Compound	System	Method	Remark	Thermodynamically stable charge state with the Fermi level at the Si valence band maximum [e]	Stable charge state with the Fermi level at the conduction band minimum of Si [e]
Cu on Si's site with added H near the interface of SiO2 on Si(001)	3.6 Å into the Si from interface 1	HSE	one site in one model; shallow levels aren't counted	0.00	-1